Calculated properties

The (111) surface of PdSn2 (space group Cmce) was studied in DFT (r2SCAN), where its work function Φ equals 4.43 eV.

the cesium titanium chloride Cs4Ti3Cl10 (space group Cmce) (element: Ti) was studied in r2SCAN+U+V (U and V by linear response), where its highest r2SCAN+U+V on-site magnetic moment equals 1.61 Bohr magnetons.

the titanium ruthenium oxide TiRuO4 (space group Cmmm) was studied in DFT (r2SCAN), where its computed band-gap energy equals 0.00 eV.

Zn7Ga14Ge10N32 (space group Pm) was studied in DFT (r2SCAN), where its net spin moment equals 0.00 μB per atom.

MnFeRhSb2(PO4)6 (space group R3) was studied in r2SCAN+U, where its density equals 3.88 g/cc and its formation energy with respect to competing phases equals 10 meV atom⁻¹.

Within DFT (r2SCAN), the zirconium niobium carbide Zr2NbC3 (space group P63/mmc) is found to have a bulk modulus K of 255 GPa.

BeAl2O4 (space group Fd-3m) was studied in DFT (LDA), where its density equals 3.80 g/cc and its formation energy with respect to competing phases equals 53 meV atom⁻¹. In the lab, BeAl2O4 (chrysoberyl, Pnma) shows a density of 3.73 g/cm³ (from specific gravity).

Within r2SCAN+rVV10, Si16O31 (space group P312) is found to have a ΔEf of -2.96 eV per atom.

The (112) surface of D022-TiGa3 (space group I4/mmm) was studied in DFT (r2SCAN), where its surface energy γ equals 1.34 J m-2.

The (10-10) surface of Y3Co8Ge (space group P63/mmc) was studied in DFT (r2SCAN), where its work function Φ equals 3.15 eV.

Within DFT (r2SCAN), spinel LiTi2O4 (space group Fd-3m) is found to have a modulus of rigidity of 74 GPa and a Young's modulus E of 189 GPa.

The (511) surface plane of intermetallic La4MgNi (space group F-43m) (spin polarisation off) was studied in DFT-PBEsol, where its surface energy γ equals 0.94 J m-2.

the barium strontium indium selenide BaSr8In12Se15 (space group P31m) was studied in r2SCAN+rVV10, where its density equals 5.30 g/cc, its formation energy with respect to competing phases equals 56 meV atom⁻¹ and its cohesive energy equals 3.86 eV per atom.

Within DFT (r2SCAN), Co3RuAl4 (space group Im-3m) is found to have a modulus of rigidity of 142 GPa and a Young's modulus E of 346 GPa.

NbCu3Pb10 (space group I4/m) was studied in DFT (r2SCAN), where its ΔEf equals 0.15 eV per atom.

Ba2Zr2SeS5 (space group Pmc21) was studied in r2SCAN+rVV10, where its computed band-gap energy equals 1.20 eV.